First-principles data

formula & case & method & remark & ⁶⁷Zn quadrupole coupling C_Q (eQV_zz/h) [MHz] & asymmetry parameter η of the electric field gradient tensor \\
\hline
a-In-Zn-O (cation ratio In:Zn = 1:1) & Zn atom (bonded to 5 O; 2.32 Å from the defect) at interstitial H (charge -1; as a hydroxyl; nearest metals In at 2.2 Å, Zn at 2.3 Å, Zn at 2.3 Å, Zn at 2.5 Å and Zn at 2.8 Å) & r²SCAN & such values missed their lab check; a learned potential made the glass; it may ionize in a larger cell; metals trap two of the electrons, and in HSE06 such forms are almost never as stable as charge +1 & 16.9 & 0.62 \\